compound; system; method; remark; result
aqueous oxidation of the Si-H bond of Si-H on the dimer of a nine-atom cage cut from Si(100) and capped with H (a cluster model of silicon) by H2SO5; one-step oxidation by 1 molar preassociated etchant with 3 added explicit waters; ωB97M-V/SMD//B3LYP-D4; "this method missed its lab check; probably too high, as this functional overestimates saddles with a long O-O bond"; electronic energy of the transition state relative to the separated reactants (Si-O forms, H-O forms, Si-H breaks, O-O breaks and H transfer) 97.6 kJ/mol
aqueous oxidation of the Ge-H bond of Ge(GeH3)3-H (a cluster model of germanium) by peracetic acid with HF; one-step oxidation by 1 molar preassociated etchant with 3 added explicit waters; ωB97M-V/SMD//B3LYP-D4; "this method missed its lab check; probably too high, as this functional overestimates saddles with a long O-O bond"; electronic energy of the transition state relative to the separated reactants (Ge-O forms, H-O forms, Ge-H breaks and O-O breaks) 70.4 kJ/mol
Ge-Ge bond oxidation of GeH(GeH3)2-GeH3 (germanium cluster model) by peracetic acid with HF in aqueous solution; one-step oxidation by 1 molar preassociated etchant with 3 added explicit waters; ωB97M-V/SMD//B3LYP-D4; "this method missed its lab check; probably too high, as this functional overestimates saddles with a long O-O bond"; electronic energy of the transition state relative to the separated reactants (2 Ge-O bonds form, Ge-Ge breaks, O-O breaks and H transfer) 101.6 kJ/mol
aqueous H2O2–H3O⁺ oxidation of the Si–Si bond of SiH2(SiH3)–SiH3 as a molecular model of silicon; one-step oxidation by 1 molar preassociated etchant with 3 added explicit waters; ωB97M-V/SMD//B3LYP-D4; this method missed its lab check; electronic energy of the transition state relative to the separated reactants (2 Si-O bonds form, Si-Si breaks, O-O breaks and 2 H transfers) 78.8 kJ/mol